Simulation summary

* BN, N PKA, h-BN structure, bonded to 3 B, 192-atom cell, 0 K, r2SCAN+rVV10 lattice parameters, PKA direction [0.76 -1 0.24 -0.22] in four-index notation, 24° off-bond, 0.6 Å impact parameter on the B atom 1.3 Å ahead, individual trajectory, recoil energy 32.6 eV: r2SCAN molecular dynamics potential energy over the perfect crystal's (at 26.29 fs) 21.36 eV, potential energy over the perfect crystal's (at 38.71 fs) 21.62 eV, potential energy over the perfect crystal's (at 57.81 fs) 21.33 eV, potential energy over the perfect crystal's (at 88.84 fs) 19.68 eV, potential energy over the perfect crystal's (at 131.97 fs) 18.09 eV, potential energy over the perfect crystal's (at 196.59 fs) 14.89 eV
* AlAs (F-43m), recoiling Al atom, bonded to 4 As, 144-atom cell at 0 K, kicked along [1 1 0.17], 28° from pointing at a bonded neighbour, on a line that passes 0.5 Å from the Al atom 4.0 Å ahead, one trajectory after a recoil of 17.2 eV: HSE06 on r2SCAN geometries (remark: not checked against measurements) potential energy over the perfect crystal's (at the trajectory's highest frame) 13.50 eV
* AlF₃, F PKA, α-AlF₃, 2 Al neighbours, 176-atom supercell at 0 K, PKA direction [0.86 0.14 -1 0.32], 29° from the closest bond direction, impact parameter 0.9 Å with the Al atom 1.6 Å ahead, single trajectory at E_PKA = 29.7 eV: r²SCAN (remark: not checked against measurements) potential energy over the perfect crystal's (at the trajectory's highest frame) 19.44 eV